Simulation summary

r2SCAN meta-GGA predicts that HfTi2Sn (Cmcm) has a mean Bader basin volume (Hf) of 19.4 Å³, a mean Bader basin volume (Ti) of 14.4 Å³ and a mean Bader basin volume (Sn) of 28.6 Å³.